At the DD-PBE0 on HSE06 geometries level, As on N's site next to Li on Ga's site in wurtzite GaN in P63mc (charge -1, spin 1/2, about C3v symmetry, nucleus: Ga with 4 N at 1.96 to 1.97 Å, 3.49 Å from the atom with the most spin) shows a ⁶⁹Ga quadrupole coupling constant of 5.49 MHz and a local spin population from Voronoi analysis of 0.004 electrons.
At the r2SCAN on HSE06 geometries level, In on Ga's site next to interstitial O in β-Ga2O3 in C2/m (charge -1, spin 1/2, on the Ga site with 6 O at a mean 2.00 Å, about C1 symmetry, nucleus: Ga with 6 O at 1.85 to 2.10 Å, 3.36 Å from the atom with the most spin) (remark: this charge is never the stable one) shows a ⁶⁹Ga quadrupole coupling constant of -24.7 MHz and a local spin population from Voronoi analysis of -0.002 electrons.
At the DD-PBE0 on HSE06 geometries level, Ga on Hf's site next to a vacancy of O in HfZrO4 in Pc (polar orthorhombic phase, Hf and Zr in alternate (001) planes, charge -2, spin 1/2, on the O site with 2 Hf and 1 Zr at a mean 2.11 Å, about C1 symmetry, nucleus: Ga with 2 O at 1.97 to 2.04 Å, part of the defect, 3.05 Å from the atom with the most spin) shows a ⁶⁹Ga quadrupole coupling constant of -39.2 MHz and a local spin population from Voronoi analysis of 0.230 electrons.
According to PBEsol on HSE06 geometries, the (Ga_Al–Mg_Al) defect complex in α-Al2O3 in R-3c, rhombohedral (charge 0, spin 1/2, about C1 symmetry, nucleus: Ga with 5 O at 1.84 to 2.08 Å, part of the defect, 2.33 Å from the atom with the most spin) has a ⁶⁹Ga quadrupole coupling constant of 23.2 MHz and a local spin population from Voronoi analysis of 0.002 electrons.
At the PBEsol on HSE06 geometries level, the (C_N–Ga_Al) defect complex in AlN (charge +1, spin 1, about C1 symmetry, nucleus: Ga with 3 N at 1.90 to 1.94 Å and 1 C at 2.00 Å, part of the defect, 2.0 Å from the atom with the most spin) shows a ⁶⁹Ga quadrupole coupling constant of -13.3 MHz and a local spin population from Voronoi analysis of 0.026 electrons.
At the PBEsol on HSE06 geometries level, the (Ga_In–O_i) defect complex in bixbyite In2O3 (charge +1, spin 1/2, on the In site with 6 O at a mean 2.19 Å, about C1 symmetry, nucleus: Ga with 6 O at 1.90 to 2.21 Å, part of the defect, 2.01 Å from the atom with the most spin) shows a ⁶⁹Ga quadrupole coupling constant of 24.0 MHz and a local spin population from Voronoi analysis of -0.004 electrons.
According to DD-PBE0 on HSE06 geometries, N on O's site next to N on O's site in InGaZnO4 in P2/m (Ga and Zn ordered in rows, charge +1, spin 1/2, on the O site with 2 Ga and 2 Zn at a mean 1.99 Å and the O site with 2 Ga and 2 Zn at a mean 1.99 Å, about C2h symmetry, nucleus: Ga with 3 O at 1.80 to 1.87 Å and 1 N at 1.85 Å, 1.85 Å from the atom with the most spin, mean of 2 alike) has a ⁶⁹Ga quadrupole coupling constant of -22.2 MHz and a local spin population from Voronoi analysis of 0.004 electrons.
According to DD-PBE0 on HSE06 geometries, Ga on Mg's site next to a vacancy of O in MgO in Fm-3m (charge 0, spin 1/2, about C4v symmetry, nucleus: Ga with 5 O at 2.23 to 2.34 Å, part of the defect and with the most spin) has a ⁶⁹Ga quadrupole coupling constant of -18.5 MHz and a local spin population from Voronoi analysis of 0.237 electrons.